Computed values

hafnium molybdenum germanide HfMoGe in Pnma, No. 62, biaxially strained by -1% in the (010) plane | DFT-r2SCAN | volume: 16.9 Å³/atom
Au2AgSn in P4/mmm | DFT-r2SCAN | volume: 19.4 Å³/atom
Sr-Mg-Zn-Ga compound SrMgZnGa$_2$ in I$\bar{4}$m2, No. 119, biaxially strained by +0.75% in the (110) plane | PET-MAD-S 1.6 (machine-learned potential) | volume: 22.1 Å³/atom
Pt3Cu2 in R-3m | r2SCAN+D3(BJ) | volume: 13.7 Å³/atom
AuAg4In in P2/m | N12 | volume: 17.9 Å³/atom
Rb3TlCl4 in I4/mmm | DFT-PBEsol | volume: 34.0 Å³/atom
Ti4Ta4CrMo in P-1, -3.6% biaxial strain in the (001) plane | HSE12 | volume: 16.1 Å³/atom
Cd$_3$HgSTe$_3$ in P3m1, No. 156, ε_[11$\bar{2}$0] = -1%, uniaxial | r2SCAN+D4+SOC | volume: 32.1 Å³/atom
B20 RuGe, ε_[001] = -3%, uniaxial | PET-OMat-S (machine-learned potential) | volume: 14.5 Å³/atom
CuAgB2S2Se2 in C2 | r2SCAN+D4 | volume: 16.3 Å³/atom
SnInBiSe in P3m1 | PET-OMAD-S+D3(BJ) (machine-learned potential) | volume: 30.4 Å³/atom
RaAlInBr6 in R3 | HSE06+D3(BJ) | volume: 36.5 Å³/atom
lithium hafnium chloride Li$_2$HfCl$_6$ in R$\bar{3}$, No. 148 | PET-OMat-S+D3(BJ) (machine-learned potential) | volume: 22.0 Å³/atom
Li-Ni compound LiNi$_3$ in Pm$\bar{3}$m, No. 221 | DFT (LDA) (remark: doubtful) | volume: 10.0 Å³/atom
hafnium molybdenum boride HfMoB$_4$ in Immm, No. 71 | DFT-r2SCAN | volume: 9.3 Å³/atom
LiLuOS in P4/nmm, No. 129 | PET-MAD-S 1.6+D3(BJ) (machine-learned potential) | volume: 14.7 Å³/atom